First-principles data

Within optB86b-vdW, BaCu2Al (R-3m) (+1.5% uniaxial strain along [0001]) is found to have a calculated band gap Eg of 0.00 eV.
Within PBEsol, AuB (P-3m1) is found to have a volume of 12.4 A^3/atom.